Computed values

cubic CaO6PtRa2 (space group Fm-3m), N_{O}, sublattice concentration 1/24; HSE (remark: doubtful: the cells may differ in a second way, such as a distortion that only some of them made, so their differences needn't come from the stated change); near-Fermi-level density of states (DOS, window half-width ≈ 0.4 eV): 0.377 states/eV per atom
tetragonal IrV8 (space group I4/mmm), (110) facet, 12.6 Å thick layer; GGA-PBEsol; near-Fermi-level density of states (DOS, window half-width ≈ 0.2 eV): 1.100 states/eV per atom